First-principles data

| Crystal | Symmetry | Method | Result |
|---|---|---|---|
| HfCoSi | P4/nmm | DFT (r2SCAN) | intraband plasma frequency 3.50 eV; rms Fermi velocity ⟨v_F²⟩^(1/2) 3.05 ×10⁵ m/s; ρ_0 × λ 13.5 ×10⁻¹⁶ Ω m²; lowest plasma frequency ω_p 3.16 eV; ω_p,max 3.66 eV; best-axis ρλ 12.1 ×10⁻¹⁶ Ω m² |
| Cu3CrSe4 | I-42m | DFT (r2SCAN) | intraband plasma frequency 2.18 eV; rms Fermi velocity ⟨v_F²⟩^(1/2) 2.80 ×10⁵ m/s; ρ_0 × λ 31.2 ×10⁻¹⁶ Ω m²; lowest plasma frequency ω_p 1.66 eV; ω_p,max 2.40 eV; best-axis ρλ 26.4 ×10⁻¹⁶ Ω m² |
| AsLaOPd | P4/nmm, #129 | DFT (r2SCAN) | intraband plasma frequency 3.91 eV; rms Fermi velocity ⟨v_F²⟩^(1/2) 5.48 ×10⁵ m/s; ρ_0 × λ 17.7 ×10⁻¹⁶ Ω m²; lowest plasma frequency ω_p 0.43 eV; ω_p,max 4.78 eV; best-axis ρλ 11.9 ×10⁻¹⁶ Ω m² |
| Ni5SiB | P4/mmm | DFT (r2SCAN) | intraband plasma frequency 3.69 eV; rms Fermi velocity ⟨v_F²⟩^(1/2) 2.74 ×10⁵ m/s; ρ_0 × λ 11.4 ×10⁻¹⁶ Ω m²; lowest plasma frequency ω_p 3.54 eV; ω_p,max 3.98 eV; best-axis ρλ 10.1 ×10⁻¹⁶ Ω m² |
| Ag₂Al₇Ca₂Sr | R-3m, #166 | DFT (r2SCAN) | intraband plasma frequency 4.54 eV; rms Fermi velocity ⟨v_F²⟩^(1/2) 6.67 ×10⁵ m/s; ρ_0 × λ 16.9 ×10⁻¹⁶ Ω m²; lowest plasma frequency ω_p 3.17 eV; ω_p,max 5.09 eV; best-axis ρλ 13.9 ×10⁻¹⁶ Ω m² |
| AlMg₃Pt₃ | Cmmm, #65 | DFT (r2SCAN) | intraband plasma frequency 5.49 eV; rms Fermi velocity ⟨v_F²⟩^(1/2) 7.96 ×10⁵ m/s; ρ_0 × λ 14.2 ×10⁻¹⁶ Ω m²; lowest plasma frequency ω_p 4.23 eV; ω_p,max 6.53 eV; best-axis ρλ 10.6 ×10⁻¹⁶ Ω m² |
| Hf₂PTe | P6₃/mmc, #194 | DFT (r2SCAN) | intraband plasma frequency 4.15 eV; rms Fermi velocity ⟨v_F²⟩^(1/2) 6.40 ×10⁵ m/s; ρ_0 × λ 18.7 ×10⁻¹⁶ Ω m²; lowest plasma frequency ω_p 2.85 eV; ω_p,max 4.66 eV; best-axis ρλ 15.0 ×10⁻¹⁶ Ω m² |
| As₂Sc₄SeTe | P2/m, #10 | DFT (r2SCAN) | intraband plasma frequency 3.79 eV; rms Fermi velocity ⟨v_F²⟩^(1/2) 5.14 ×10⁵ m/s; ρ_0 × λ 18.3 ×10⁻¹⁶ Ω m²; lowest plasma frequency ω_p 3.04 eV; ω_p,max 4.16 eV; best-axis ρλ 15.3 ×10⁻¹⁶ Ω m² |
| BaGe₆Ir₄ | Fmm2, #42 | DFT (r2SCAN) | intraband plasma frequency 2.08 eV; rms Fermi velocity ⟨v_F²⟩^(1/2) 4.62 ×10⁵ m/s; ρ_0 × λ 57.4 ×10⁻¹⁶ Ω m²; lowest plasma frequency ω_p 0.74 eV; ω_p,max 2.99 eV; best-axis ρλ 29.8 ×10⁻¹⁶ Ω m² |
| Ti6CrSn2 | P-62m | DFT (r2SCAN) | intraband plasma frequency 1.71 eV; rms Fermi velocity ⟨v_F²⟩^(1/2) 2.22 ×10⁵ m/s; ρ_0 × λ 39.7 ×10⁻¹⁶ Ω m²; lowest plasma frequency ω_p 1.24 eV; ω_p,max 2.38 eV; best-axis ρλ 23.5 ×10⁻¹⁶ Ω m² |
| BNiRh | C2/m, #12 | DFT (r2SCAN) | intraband plasma frequency 4.13 eV; rms Fermi velocity ⟨v_F²⟩^(1/2) 3.35 ×10⁵ m/s; ρ_0 × λ 10.4 ×10⁻¹⁶ Ω m²; lowest plasma frequency ω_p 3.90 eV; ω_p,max 4.33 eV; best-axis ρλ 9.57 ×10⁻¹⁶ Ω m² |
| Au₆Ga₂Mn | C2/c, #15 | DFT (r2SCAN) | intraband plasma frequency 5.12 eV; rms Fermi velocity ⟨v_F²⟩^(1/2) 7.64 ×10⁵ m/s; ρ_0 × λ 15.5 ×10⁻¹⁶ Ω m²; lowest plasma frequency ω_p 4.29 eV; ω_p,max 5.88 eV; best-axis ρλ 12.0 ×10⁻¹⁶ Ω m² |
| Al₉Ir₃Y₂ | C2/c, #15 | DFT (r2SCAN) | intraband plasma frequency 3.37 eV; rms Fermi velocity ⟨v_F²⟩^(1/2) 4.91 ×10⁵ m/s; ρ_0 × λ 22.6 ×10⁻¹⁶ Ω m²; lowest plasma frequency ω_p 2.26 eV; ω_p,max 3.91 eV; best-axis ρλ 17.5 ×10⁻¹⁶ Ω m² |
| HfTaNiSi2 | C2/m | DFT (r2SCAN) | intraband plasma frequency 2.75 eV; rms Fermi velocity ⟨v_F²⟩^(1/2) 3.06 ×10⁵ m/s; ρ_0 × λ 22.0 ×10⁻¹⁶ Ω m²; lowest plasma frequency ω_p 2.27 eV; ω_p,max 3.26 eV; best-axis ρλ 15.6 ×10⁻¹⁶ Ω m² |
| SrRhPdSb2 | P4/nmm | DFT (r2SCAN) | intraband plasma frequency 4.53 eV; rms Fermi velocity ⟨v_F²⟩^(1/2) 6.10 ×10⁵ m/s; ρ_0 × λ 15.6 ×10⁻¹⁶ Ω m²; lowest plasma frequency ω_p 3.23 eV; ω_p,max 5.05 eV; best-axis ρλ 12.5 ×10⁻¹⁶ Ω m² |
| Sc2Ir2Ga3 | C2/m | DFT (r2SCAN) | intraband plasma frequency 3.99 eV; rms Fermi velocity ⟨v_F²⟩^(1/2) 4.73 ×10⁵ m/s; ρ_0 × λ 16.3 ×10⁻¹⁶ Ω m²; lowest plasma frequency ω_p 3.57 eV; ω_p,max 4.57 eV; best-axis ρλ 14.1 ×10⁻¹⁶ Ω m² |
| LaPdPtIn | R3m | DFT (r2SCAN) | intraband plasma frequency 5.00 eV; rms Fermi velocity ⟨v_F²⟩^(1/2) 6.39 ×10⁵ m/s; ρ_0 × λ 13.6 ×10⁻¹⁶ Ω m²; lowest plasma frequency ω_p 3.48 eV; ω_p,max 5.61 eV; best-axis ρλ 11.2 ×10⁻¹⁶ Ω m² |
| Y3Co6Ga2 | Im-3m | DFT (r2SCAN) | intraband plasma frequency 1.94 eV; rms Fermi velocity ⟨v_F²⟩^(1/2) 1.46 ×10⁵ m/s; ρ_0 × λ 26.8 ×10⁻¹⁶ Ω m²; current spin polarization 60 % |
| CuNi₃ | P6₃/mmc, #194 | DFT (r2SCAN) | intraband plasma frequency 5.66 eV; rms Fermi velocity ⟨v_F²⟩^(1/2) 4.29 ×10⁵ m/s; ρ_0 × λ 8.36 ×10⁻¹⁶ Ω m²; lowest plasma frequency ω_p 5.20 eV; ω_p,max 5.88 eV; best-axis ρλ 7.63 ×10⁻¹⁶ Ω m² |
| AsCaPPd₂ | I4mm, #107 | DFT (r2SCAN) | intraband plasma frequency 4.98 eV; rms Fermi velocity ⟨v_F²⟩^(1/2) 6.80 ×10⁵ m/s; ρ_0 × λ 13.7 ×10⁻¹⁶ Ω m²; lowest plasma frequency ω_p 4.39 eV; ω_p,max 6.00 eV; best-axis ρλ 9.98 ×10⁻¹⁶ Ω m² |
| V3Mo2Cr2 | C2/m | DFT (r2SCAN) | intraband plasma frequency 3.97 eV; rms Fermi velocity ⟨v_F²⟩^(1/2) 3.30 ×10⁵ m/s; ρ_0 × λ 11.7 ×10⁻¹⁶ Ω m²; lowest plasma frequency ω_p 3.14 eV; ω_p,max 4.92 eV; best-axis ρλ 8.25 ×10⁻¹⁶ Ω m² |
| Ga₄In₃Pd₄ | Immm, #71 | DFT (r2SCAN) | intraband plasma frequency 5.64 eV; rms Fermi velocity ⟨v_F²⟩^(1/2) 8.12 ×10⁵ m/s; ρ_0 × λ 13.7 ×10⁻¹⁶ Ω m²; lowest plasma frequency ω_p 5.20 eV; ω_p,max 6.04 eV; best-axis ρλ 12.9 ×10⁻¹⁶ Ω m² |
| CuInMgNi | F-43m, #216 | DFT (r2SCAN) | intraband plasma frequency 7.27 eV; rms Fermi velocity ⟨v_F²⟩^(1/2) 9.17 ×10⁵ m/s; ρ_0 × λ 8.56 ×10⁻¹⁶ Ω m² |
| Cu₂In₂Pd₃ | C2/m, #12 | DFT (r2SCAN) | intraband plasma frequency 7.14 eV; rms Fermi velocity ⟨v_F²⟩^(1/2) 9.59 ×10⁵ m/s; ρ_0 × λ 9.51 ×10⁻¹⁶ Ω m²; lowest plasma frequency ω_p 6.42 eV; ω_p,max 7.78 eV; best-axis ρλ 8.39 ×10⁻¹⁶ Ω m² |